First-principles data

| Crystal | Symmetry | System | Method | Remark | Result |
|---|---|---|---|---|---|
| gas-phase dissociative ionization e⁻ + MgCl(OiPr) → Mg(OiPr)⁺ (rearranged) + Cl + 2 e⁻ | - | - | r2SCAN-D4//ωB97X-D3(BJ) | not checked against measurements | thermochemical threshold energy at 0 K 11.85 eV |
| aluminum (100) surface, bare before adsorption, with 18.9 × 10¹⁴ O atoms/cm² adsorbed | - | reaction 1/2 O2(g) → O(surface), 1.27 nm² surface cell | RPBE//r2SCAN+rVV10 | r2SCAN+rVV10 missed its lab check; a rebuilt layer, which a real surface needn't reach | mean reaction energy (from zero up to this coverage) -4.34 eV; mean reaction energy (from 12.6 per nm² up to this coverage) -4.45 eV |
| Ru(C6H6)(chd) adsorbed on Ru(10-15) | - | chd: 1,3-cyclohexadiene | rev-vdW-DF2 | some starts fell apart, so it may be short-lived | shortest bond from adsorbate Ru to surface Ru 2.65 Å; shortest bond from adsorbate C to surface Ru 2.15 Å; shortest bond from adsorbate H to surface Ru 1.92 Å; longest Ru-C bond length within the adsorbate 2.40 Å; longest C-C bond length within the adsorbate 1.54 Å; C-H bond length within the adsorbate 1.16 Å |
| HCl adsorbed at 4.5 nm⁻² on hydroxylated bixbyite In2O3(111) bearing 3.4 bridge-bonded OH per nm² | - | 1.78 nm² surface cell | r2SCAN+rVV10 | a rebuilt layer, which a real surface needn't reach | mean Bader charge before the modification (surface O bonded to 1 H of the added atoms) -1.26 e; mean Bader charge after the modification (surface O bonded to 1 H of the added atoms) -1.25 e; mean length of the intact back bonds to In before the modification (surface O bonded to 1 H of the added atoms) 2.172 Å; mean length of the intact back bonds to In after the modification (surface O bonded to 1 H of the added atoms) 2.244 Å |
| otherwise clean Si(001)-2×1 with an in-plane strain of −1.5% | - | reaction Cl* + H* → HCl(g) (recombinative desorption) at neighbouring atoms of two dimers in one row (Si-Cl and Si-H), 2.29 nm² surface cell | rev-vdW-DF2//r2SCAN+rVV10 | not checked against measurements; a state with two lone dangling bonds may have a lower, spin-polarized form | reaction energy (to the separated products) 2.27 eV |
| gaseous PdO | - | name: palladium monoxide | ωB97M-V//ωB97X-D3(BJ) | - | Pd 4d share of the extra electron's orbital in the relaxed anion 34 %; Pd 5s share of the extra electron's orbital in the relaxed anion 30 %; O 2p share of the extra electron's orbital in the relaxed anion 18 %; share of the extra electron's orbital in the relaxed anion that lies outside the free atoms' occupied shells 18 %; root-mean-square radius of the extra electron's orbital in the relaxed anion 1.8 Å |
| clean W(110) | - | tricarbonyl(trimethylenemethane)ruthenium adsorbed on a full inhibitor layer of trimethoxy(propyl)silane (bound by Si(nPr)(OMe)3 → SiC5H13O2* + CH2O* + ½ H2; 2.0 per nm²), less one molecule per cell,, 1.48 nm² supercell | transition-state theory on optB88-vdW//r2SCAN+rVV10 | not checked against measurements; the adsorbed molecule has taken so much charge that it has all but reacted; the reference layer relaxed to a lower form; with estimated vibrations | Arrhenius activation energy of molecular desorption (250 °C) 4.09 eV; log10 of the rate constant of molecular desorption in s⁻¹ (150 °C) -28.4; log10 of the rate constant of molecular desorption in s⁻¹ (250 °C) -19.1; log10 of the rate constant of molecular desorption in s⁻¹ (350 °C) -12.8 |
| amorphous In-Ga-O with In:Ga = 3:1 | - | H atom (of a hydroxyl; nearest O at 0.970 and 2.37 Å; its O has Ga at 1.92 Å (which has 3 O), In at 2.32 Å (6 O), In at 2.34 Å (6 O)) at an O vacancy holding two H (charge +2; as one H on metal and a hydroxyl; the missing O was bonded to 2 In and 2 Ga; nearest metals Ga at 2.0 Å, In at 2.2 Å, Ga at 2.2 Å, In at 2.7 Å and Ga at 3.4 Å) | HSE06 on r2SCAN geometries | such values missed their lab check, which had only other elements; a learned potential made the glass | quadrupole coupling C_Q of ²H 0.290 MHz; field-gradient asymmetry η 0.04 |
| wurtzite Al0.75Sc0.25N with Y on 8.33% of the cation sites | - | (0001) film at 0% biaxial strain, one quasi-random Al32Sc12Y4N48 cell, single domain | r2SCAN+rVV10 | - | clamped-ion piezoelectric constant e33 -0.50 C/m²; internal-strain part of the piezoelectric constant e33 2.88 C/m²; clamped-ion elastic constant C33 364 GPa |
| reaction Mo(C6H6)2* → Mo(cyclo[CCHCHCHCHCH])(C6H6)* + H* on Mo(110) | - | - | rev-vdW-DF2 | this method puts whole depositions too far uphill | reaction energy (each species adsorbed separately) -3.58 eV |
| sublimation Al2(NMe2)4(Me)2(s) → Al2(NMe2)4(Me)2(g) | - | disordered molecular solid treated as ordered, P21/c symmetry, primitive cell of 4 formula units, packing assumed from the corresponding gallium compound | rev-vdW-DF2 | this method missed its lab check on differences between like compounds; this functional's sublimation energies depend on the pseudopotentials | static sublimation energy (no vibrations) 106.4 kJ/mol; sublimation enthalpy at 298 K (estimated as the static energy minus 2RT) 101.5 kJ/mol; energy to separate the crystal into unrelaxed molecules 108.8 kJ/mol; energy change of a free molecule on relaxing from its shape in the crystal -2.3 kJ/mol |
| splitting of the Si–N linkage of Si(OH)3-N(SiH3)2 (a molecular model of silicon nitride) by a pair of HF molecules in aqueous media | - | 3 more waters included explicitly, 1 mol dm⁻³ etchant with its components already associated, proceeds associatively | ωB97M-V/SMD//B3LYP-D4 | this method missed its lab check; the change with temperature is unreliable; ωB97M-V's Si-N barriers are far below those from measured etch rates | Gibbs energy barrier at 80 °C (largest rise from the reactants or any minimum reached first) 74.1 kJ/mol; log10 of the Eyring rate per bond in s⁻¹ (80 °C, 1 mol/L of preassociated etchant) 1.9 |
| β-ZrF4(100) + 1 ZrF4 unit | - | reaction Zr(CH3)* + F* + CH4(g) → Zr(CH3)2* + HF(g) at the added Zr atom (originally bonded to 6 F), 1.54 nm² surface cell | r2SCAN+rVV10 | not checked against measurements | reaction energy of the ligand's uptake 2.42 eV |
| gas-phase reaction AuMe(PH3) → AuMe + PH3 | - | - | CCSD(T)//PBE0-D3(BJ) | - | bond dissociation enthalpy at 298 K 136.6 kJ/mol |
| gaseous TaPhF4 | - | name: tetrafluoro(phenyl)tantalum | ωB97M-V//ωB97X-D3(BJ) | not checked against measurements | vertical ionization energy 9.68 eV; adiabatic ionization energy 9.25 eV; vertical electron affinity 0.76 eV; adiabatic electron affinity 1.23 eV; anion vertical detachment energy 1.65 eV |
| ZnO | P63mc | Mn on Zn's site at the prismatic stacking fault on (11-20), with a shift of 1/2[1-101], charge 0 | r²SCAN | - | magnetic moment of Mn (on the site nearest the fault plane) 4.47 μB; magnetic moment of Mn (far from the fault) 4.47 μB |
| InGaZnO4 (amorphous, quench rate = 3 K/ps) | - | O atom (bonded to 2 Ga and 2 Zn; 3.22 Å from the defect) at an O vacancy (charge +2; the missing O was bonded to 2 In, 1 Ga and 1 Zn; nearest metals In at 2.3 Å, Zn at 2.4 Å, In at 2.4 Å, Ga at 2.7 Å and Zn at 3.2 Å) | HSE06 on r2SCAN geometries | such values missed their lab check; a learned potential made the glass | quadrupole coupling C_Q of ¹⁷O 1.90 MHz |
| amorphous InGaZnO_x (In/Ga/Zn molar ratio 2/1/1) | - | O atom (bonded to 4 In; 3.12 Å from the defect) at an O vacancy (charge 0; the missing O was bonded to 1 In, 1 Ga and 1 Zn; nearest metals Zn at 1.5 Å, Ga at 1.7 Å, In at 2.1 Å, Ga at 2.9 Å and Zn at 3.5 Å) | r²SCAN | such values missed their lab check; a learned potential made the glass | quadrupole coupling C_Q of ¹⁷O 2.54 MHz; field-gradient asymmetry η 0.40 |
| the gas-phase ion-pair formation e⁻ + InHMeCl → InMeCl⁺ + H⁻ + e⁻ | - | - | B2GP-PLYP-D3(BJ)//ωB97X-D3(BJ) | not checked against measurements | thermochemical threshold energy at 0 K 9.20 eV |
| CCNH(ads) → CCN(ads) + H(ads) on NiSi(111) with mixed Ni/Si termination | - | - | rev-vdW-DF2 | this method missed its lab check | activation barrier from the adsorbed reactant 1.37 eV |
| initially bare Rh(111), after adsorbing 8.0 H per nm² | - | 0.75 nm² cell | r2SCAN+rVV10 | its electronic state is in doubt; r2SCAN+rVV10's magnetism here may be an artefact | mean Bader charge (added H bonded to 3 Rh, in an fcc hollow) -0.17 e; mean H-Rh bond length (added H bonded to 3 Rh, in an fcc hollow) 1.838 Å |
| the gas-phase ion-pair formation e⁻ + Me-amd → CH3NC(CH3)N⁺ (rearranged) + CH3⁻ + e⁻ | - | parent molecule: the neutral radical of the N,N'-dimethylacetamidinato ligand | ωB97M-V//ωB97X-D3(BJ) | not checked against measurements | thermochemical threshold energy at 0 K 9.76 eV |
| amorphous InGaZnO_x (In/Ga/Zn molar ratio 5/1/6) | - | O atom (bonded to 1 In and 3 Zn; 3.49 Å from the defect) (the lower in coupling of 2 such) at an O vacancy holding one H (charge -1; as H on metal; the missing O was bonded to 2 In and 2 Zn; nearest metals Zn at 1.8 Å, In at 2.0 Å, Zn at 2.3 Å, In at 2.7 Å and In at 3.7 Å) | LAK on r2SCAN geometries | such values missed their lab check; a learned potential made the glass; it may ionize in a larger cell; metals trap two of the electrons, and in HSE06 such forms are almost never as stable as charge +1 | quadrupole coupling C_Q of ¹⁷O 1.40 MHz |
| gas-phase reaction CH3CH2SH + Si(OCH3)(OSiH3)3 → Si(OH)(OSiH3)3 + CH3CH2SCH3 | - | second reactant: a molecular model of a methoxy group; surface modeled: silica | ωB97M-V//ωB97X-D3(BJ) | - | Eckart tunneling factor at the highest transition state (100 °C) 1.4; Eckart tunneling factor at the highest transition state (200 °C) 1.2; Eckart tunneling factor at the highest transition state (300 °C) 1.2; Eckart tunneling factor at the highest transition state (400 °C) 1.1 |
| gaseous GaMe(O2CH) | - | name: (formato)(methyl)gallium | PBE0-D3(BJ)//ωB97X-D3(BJ) | not checked against measurements | vertical ionization energy 7.89 eV; adiabatic ionization energy 6.70 eV; vertical electron affinity 0.94 eV; adiabatic electron affinity 1.56 eV; anion vertical detachment energy 2.10 eV |
| an O vacancy near the interface of amorphous HfO2 on amorphous InGaZn4O7 | - | 2.7 Å into the amorphous InGaZn4O7 from interface 1, total charge 0, reaction: the O vacancy + H2 → 2 H on its cations | HISS | one path at one site in one model; may include a change elsewhere in the stack; not checked against measurements | energy of the transition state relative to the neutral site alone and H2 in the gas 2.12 eV; energy of the final state relative to the neutral site alone and H2 in the gas 0.37 eV |
| monoclinic diarsenic triselenide | - | Sn-on-Se substitution (Sn_Se), Wyckoff position 4e, coordinated by 2 As at 2.41 Å on average | G0W0 from r2SCAN + r2SCAN+rVV10 relaxation energies | a charge may not be stable; not converged with the cell's size; not checked against measurements | transition level above valence band (+2/+1) 0.87 eV; transition level above valence band (+1/0) 0.75 eV; transition level above valence band (0/-1) 1.78 eV; transition level above valence band (-1/-2) 1.85 eV |
| freestanding (001)-oriented ZrO2 thin film 6 cation layers thick, cut from the ferroelectric orthorhombic Pca2_1 phase | - | c is the polar axis, 1 O per 27 Å² exchanged for Cl on each surface (2 Cl per O), faces assigned from the as-cleaved polarization | r2SCAN+rVV10 | not checked against measurements | energy of the crystal that it was cut from relative to the bulk monoclinic (P21/c) phase 34.8 meV per cation |
| the fcc Cu(111) / about 5 Å of melt-quenched TiN / fcc Cu(111) junction | - | the lowest in energy of 3 small samples, listed from the bottom up, close-packed rows parallel, the two leads aligned | r2SCAN + Landauer transport | this method missed its lab check on sharp joins of pure metals; a learned potential made the glass; the film has reacted with the leads | specific resistance 2.39 fΩ m²; mean electron reflection probability 72.7 %; Landauer conductance per area 0.3045 ×10¹⁵ S/m² |
| bare Cu(111) | - | intact adsorbed SiH3Me, coverage 1.14 per nm² | r2SCAN on r2SCAN+rVV10 geometries | - | work function with the adsorbate 4.29 eV |
| amorphous InGaZnO_x (In/Ga/Zn molar ratio 4/2/3) | - | H atom (of a hydroxyl; nearest O at 1.010 and 1.66 Å; its O has Ga at 1.93 Å (which has 4 O), In at 2.28 Å (6 O)) at interstitial H (charge +1; as a hydroxyl; nearest metals Ga at 2.4 Å, In at 2.7 Å, Ga at 2.8 Å, In at 2.8 Å and In at 2.8 Å) | HSE06 on r2SCAN geometries | such values missed their lab check, which had only other elements; a learned potential made the glass | quadrupole coupling C_Q of ²H 0.171 MHz; field-gradient asymmetry η 0.05 |
| TaBe3 | R-3m, rhombohedral | r2SCAN lattice parameters and atomic positions | PBEsol + Boltzmann transport with a constant mean free path | the same calculation in r2SCAN missed its lab check; the mean Hall coefficient's sign depends on the scattering that is assumed | ordinary weak-field Hall coefficient at 295 K (negative if electron-like) (field along a) -0.712 ×10⁻¹⁰ m³/C; ordinary weak-field Hall coefficient at 295 K (negative if electron-like) (field along c) -1.92 ×10⁻¹⁰ m³/C; ordinary weak-field Hall coefficient at 295 K (negative if electron-like) (averaged over directions) -1.12 ×10⁻¹⁰ m³/C |